DFT results

interstitial-type O defect in an electrode/dielectric/electrode stack of Ru(0001) and amorphous Al₂O₃, 3.5 Å inside the electrode from interface 1, 10.5×10¹³ per cm²
functional: HSE06
remark: one site in one model; run without spin
Bader charge of the O atom: -0.99 e

Al₇BN₈ [Cm], O interstitial, an ordered alloy
functional: r²SCAN
Bader charge of the O atom (defect charge -2): -1.81 e

2H-MoSe₂, O interstitial
functional: r2SCAN+rVV10
Bader charge of the O atom (defect charge 0): -1.13 e
Bader charge of the O atom (defect charge -1): -1.12 e

hydrogen-terminated 4H-SiC(0001) surface, neutral O atom on C's site, 0.98 nm² cell
functional: r2SCAN+rVV10
remark: includes a rearrangement of the surface; charges from the smooth valence density
Bader charge of the O atom (in the second atomic layer): -1.72 e
Bader charge of the O atom (in the fourth atomic layer): -1.71 e
Bader charge of the O atom (in the sixth atomic layer): -1.74 e

interstitial-type O defect in an electrode/dielectric/electrode stack of W(110) and amorphous HfO₂, 3.4 Å inside the electrode from interface 1, 8.8×10¹³ per cm²
functional: HSE06
remark: one site in one model
Bader charge of the O atom: -1.38 e

O on C's site in a stack of monoclinic HfO2(001) between Ti3AlC(001) electrodes, 2.1 Å inside the electrode from interface 1, at a site bonded to 6 Ti, 7.5×10¹³ per cm²
functional: LAK
remark: one site in one model
Bader charge of the O atom: -1.54 e

interstitial-type O defect in an electrode/dielectric/electrode stack of TaN(001) and amorphous HfO₂ with 4.8 more O per square nanometre, 3.2 Å inside the electrode from interface 1, 8.0×10¹³ per cm²
functional: GGA-PBEsol
remark: one site in one model
Bader charge of the O atom: -1.23 e

O_i in a supercell of m-ZrO₂(010) between TiN(001) electrode slabs, 4.1 Å inside the electrode from interface 1, 9.2×10¹³ per cm²
functional: LAK
remark: one site in one model; the defect moves or rebonds away from this site; only metastable here
Bader charge of the O atom: -1.46 e

TiN(001)/m-HfO₂(010)/TiN(001) stack with 7.5 excess O nm⁻² and an interstitial O, in the electrode's outer plane at interface 1, 9.4×10¹³ per cm²
functional: GGA-PBEsol
remark: one site in one model; the defect moves or rebonds away from this site
Bader charge of the O atom: -1.23 e

B₄C [Cm], O interstitial
functional: r²SCAN
Bader charge of the O atom (defect charge 0): -1.69 e

alpha-GeSe [Pnma], O on Se's site
functional: r2SCAN+rVV10
Bader charge of the O atom (defect charge 0): -1.27 e
Bader charge of the O atom (defect charge -2): -1.29 e

interstitial O in a stack of amorphous Al₂O₃ sandwiched between Mo(110) electrodes, with an excess of 6.2 O per nm², 3.3 Å inside the electrode from interface 1, 8.9×10¹³ per cm²
functional: LAK
remark: one site in one model
Bader charge of the O atom: -1.32 e

zinc-blende ZnSe [F4̄3m], O at the Se position
functional: r²SCAN
Bader charge of the O atom (defect charge 0): -1.26 e

O adatom on free-standing monolayer MoSi₂N₄
functional: HSE06
remark: such sites, shapes and spins missed their lab check
Bader charge of the O atom (charge 0): -1.57 e
net spin moment (charge -1): 1 μB
distance from the O atom to its nearest neighbour, Si (charge -1): 1.53 Å
height of the O atom above the sheet's outer atomic plane (charge -1): 2.31 Å
Bader charge of the O atom (charge -1): -1.59 e
net spin moment (charge -2): 0.0 μB

O replacing C in the TaC(001)/m-HfO₂(001)/TaC(001) MIM stack, 1.1 Å from the electrode's outer plane at interface 1, at a site bonded to 1 Hf + 5 Ta, 7.5×10¹³ per cm²
functional: LAK
remark: one site in one model; the defect moves or rebonds away from this site; includes another atom's leaving its site
Bader charge of the O atom: -1.37 e

interstitial-type O defect in an electrode/dielectric/electrode stack of TiN(001) and amorphous Al₂O₃ with 5.2 more O per square nanometre, 3.2 Å inside the electrode from interface 1, 8.6×10¹³ per cm²
functional: HSE06
remark: one site in one model
Bader charge of the O atom: -1.21 e

O on N's site in a stack of orthorhombic Hf0.5Zr0.5O2 between TiN(111) electrodes, 3.5 Å inside the electrode from interface 1, at a site bonded to 6 Ti, 6.3×10¹³ per cm²
functional: GGA-PBEsol
remark: one site in one model
Bader charge of the O atom: -1.39 e

zinc-blende GaSb [F-43m], interstitial O
functional: r2SCAN+rVV10
Bader charge of the O atom (defect charge 0): -1.25 e

2H-WS₂ [P6₃/mmc], O at the S position
functional: r2SCAN+rVV10
Bader charge of the O atom (defect charge 0): -1.12 e

Ta₃N₅ [Cmcm], O interstitial
functional: r²SCAN
Bader charge of the O atom (defect charge 0): -0.87 e
Bader charge of the O atom (defect charge -2): -1.16 e

substitutional O_N in the TiN(001)-electrode/a-Ta₂O₅/TiN(001)-electrode stack, in the electrode's outer plane at interface 1, at a site bonded to 1 Ta + 5 Ti, 8.6×10¹³ per cm²
functional: GGA-PBEsol
remark: one site in one model
Bader charge of the O atom: -1.38 e

3R-MoS₂ [R3m], O interstitial
functional: r2SCAN+rVV10
Bader charge of the O atom (defect charge 0): -1.25 e

bare GaN(101̄0) with an in-plane strain of −3.0%, neutral O atom on N's site, 1.24 nm² cell
functional: r2SCAN+rVV10
remark: the reference has a trapped carrier, so it depends on that one's depth
Bader charge of the O atom (in the top atomic layer): -1.33 e
Bader charge of the O atom (in the fourth atomic layer): -1.35 e
Bader charge of the O atom (in the sixth atomic layer): -1.35 e

diamond (C), O at a substitutional site
functional: r²SCAN
Bader charge of the O atom (defect charge +2): -0.80 e
Bader charge of the O atom (defect charge +1): -0.91 e
Bader charge of the O atom (defect charge -1): -1.08 e
Bader charge of the O atom (defect charge -2): -1.19 e